Calculated properties

Compound; System; Method; Remark; Result
Ru(acac)2(CO)2* → Ru(acac)(CO)2* + acac* on Ru(0001) with 5.0 O nm⁻² preadsorbed; 1.59 nm² cell, acac: acetylacetonate; harmonic transition-state theory on rev-vdW-DF2; "this method missed its lab check on clean surfaces' barriers; a lower path may have been missed; DFT didn't follow the whole path; may be too fast, as any rise to the separated fragments isn't counted"; "log10 of the forward rate constant in s⁻¹ (200 °C) 6.0; log10 of the forward rate constant in s⁻¹ (300 °C) 7.3; log10 of the forward rate constant in s⁻¹ (400 °C) 8.2"
Ga2O3 in the amorphous state; O atom (bonded to 3 Ga at 1.89 to 1.99 Å), defect-free quenched configuration #7; r2SCAN with semicore states; "such values missed their lab check; a learned potential made the glass"; quadrupole coupling C_Q of ¹⁷O 2.34 MHz
Ga-Zn-O in the amorphous phase (Ga:Zn at. ratio 1:5); "O atom (neighbours Zn at 1.97 Å (which has 4 O), Zn at 2.00 Å (3 O), Zn at 2.06 Å (4 O), Zn at 2.16 Å (4 O); 1.76 Å from the defect) at an O vacancy holding one H (charge -1; as H on metal; the missing O was bonded to 1 Ga and 3 Zn; nearest metals Ga at 1.7 Å, Zn at 1.8 Å, Zn at 2.3 Å, Zn at 2.6 Å and Zn at 3.1 Å)"; r2SCAN ΔSCF; "not checked against measurements; a learned potential made the glass; it may ionize in a larger cell; metals trap two of the electrons, and in HSE06 such forms are almost never as stable as charge +1; without the cell's charged background, about 0.2 eV higher per unit of positive charge"; core-level O 1s binding-energy shift (relative to its element's mean in the defect-free film) -0.88 eV
Si vacancy near the SiO2 interface with fully relaxed (001)-oriented Si0.25Ge0.75; 2.4 angstroms inside the Si0.25Ge0.75 from interface 1, at a site with 2 Ge and 2 Si bonds; HSE; "one site in one model; includes a wider rearrangement of the stack; not converged with the cell's size; this method missed its lab check"; effective correlation energy U (charge -1) 0.25 eV